Simulation summary

## C3 Mo2 W1(11-20) (P-6m2), 8.6 Å thin film
DFT (PBE) results
density of states within about 0.2 eV of the Fermi level: 0.401 states/eV per atom